{"formula": "wurtzite AlN", "case": "V_N-S_N, charge -2, atom: Al with 2 N at 2.07 to 2.11 Å, 1 S at 2.34 Å and 3 Al at 2.38 to 2.66 Å, 1.4 Å from the defect", "xc": "PBEsol ΔSCF on r2SCAN geometries", "remark": "such values missed their lab check, which had only other elements", "Al 2p BE shift vs. pristine crystal [eV]": -2.54}
{"formula": "rhombohedral LaAlO3", "sg": "R-3c", "case": "Sr on La's site next to interstitial H, charge 0, atom: Al with 6 O at 1.81 to 2.06 Å, 2.0 Å from the defect", "xc": "PBEsol ΔSCF on r2SCAN geometries", "remark": "such values missed their lab check, which had only other elements", "Al 2p BE shift vs. pristine crystal [eV]": 0.22}
{"formula": "zinc-blende AlAs", "sg": "F-43m", "case": "vacancy of Al next to a vacancy of As, charge 0, atom: Al with 3 As at 2.39 to 2.41 Å, 3.0 Å from the defect", "xc": "HSE06 ΔSCF on r2SCAN geometries", "remark": "such values missed their lab check, which had only other elements; one k-point can split like atoms by about 0.3 eV", "Al 2p BE shift vs. pristine crystal [eV]": 0.78}
{"formula": "Al2O3 on In0.5Ga0.5As(001) (As-term.)", "case": "Al atom (bonded to 2 O at 1.70 to 1.85 Å and 2 As at 2.43 to 2.52 Å; 2.1 Å from the defect's centre; 0.9 Å into the amorphous Al2O3 from the interface) at an O vacancy (charge 0; 1.0 Å into the amorphous Al2O3 from the interface) in a stack", "xc": "r2SCAN ΔSCF on HSE06 geometries", "remark": "atoms' shifts narrowly missed their lab check; one small model of the interface; the alloy is an ordered stand-in; includes a wider rearrangement of the stack; the frozen core made Al's shifts 12% off in test molecules", "EB − ⟨EB⟩ for Al 2p (average taken inside the amorphous Al2O3 without the defect) [eV]": -1.70}
{"formula": "amorphous Al2O3 on amorphous InGaZn4O7", "case": "Al atom (bonded to 4 O at 1.69 to 1.95 Å; 3.2 Å from the defect's centre; 0.3 Å into the amorphous InGaZn4O7 from the interface) at an O vacancy (charge 0; 1.0 Å into the amorphous InGaZn4O7 from the interface) in a stack", "xc": "r2SCAN ΔSCF on HSE06 geometries", "remark": "atoms' shifts narrowly missed their lab check; one small model of the interface; includes a wider rearrangement of the stack; atoms move off their sites; the frozen core made Al's shifts 12% off in test molecules", "XPS binding-energy shift of Al 2p from the same atom's defect-free value [eV]": 0.42}
{"formula": "cubic Y2O3", "case": "O_i-Al_Y, charge 0, on the Y site with 6 O at 2.25 to 2.33 Å, atom: Al with 5 O at 1.83 to 2.09 Å, part of the defect", "xc": "PBEsol ΔSCF on r2SCAN geometries", "remark": "such values missed their lab check, which had only other elements", "Al 2p core-level binding energy shift relative to substitutional Al on the Y site in charge state 0 [eV]": 0.11}
{"formula": "metal-insulator-metal stack (amorphous Al2O3, TiN(001) electrodes)", "case": "Al atom (bonded to 5 O at 1.82 to 2.11 Å and 1 N at 2.00 Å; bonded to the added O; 2.0 Å into the amorphous Al2O3 from the electrode's outer plane) at interstitial O (1.9 Å into the amorphous Al2O3 from the electrode's outer plane) in a stack", "xc": "PBEsol ΔSCF on r2SCAN geometries", "remark": "atoms' shifts narrowly missed their lab check; one small model of the interface; the stack has a lower, rebuilt form; includes a wider rearrangement of the stack; the frozen core made Al's shifts 12% off in test molecules", "XPS binding-energy shift of Al 2p from the same atom's defect-free value [eV]": -0.48, "initial-state contribution to the Al 2p core-level shift relative to the same atom without the defect [eV]": -0.53, "final-state contribution to the Al 2p core-level shift relative to the same atom without the defect [eV]": 0.05}
{"formula": "a-Al2O3/β-Ga2O3(-201)", "case": "Al atom (bonded to 4 O at 1.75 to 1.83 Å; 2.4 Å from the defect's centre; 2.3 Å into the amorphous Al2O3 from the interface) at an O vacancy with added 2 H (charge +2; 0.6 Å into the amorphous Al2O3 from the interface) in a stack", "xc": "HSE06 ΔSCF", "remark": "atoms' shifts narrowly missed their lab check; one small model of the interface; the glass has partly ordered; atoms move off their sites; the frozen core made Al's shifts 12% off in test molecules", "XPS binding-energy shift of Al 2p from the same atom's defect-free value [eV]": 1.34}
{"formula": "a-ZrO2/a-Al2O3 stack", "case": "Al atom (bonded to 5 O at 1.78 to 1.96 Å; 3.5 Å from the defect's centre; 2.3 Å into the amorphous Al2O3 from the interface) at interstitial H (charge +1; 1.8 Å into the amorphous Al2O3 from the interface) in a stack", "xc": "r2SCAN ΔSCF on HSE06 geometries", "remark": "atoms' shifts narrowly missed their lab check; one small model of the interface; the frozen core made Al's shifts 12% off in test molecules", "XPS binding-energy shift of Al 2p from the same atom's defect-free value [eV]": 0.30}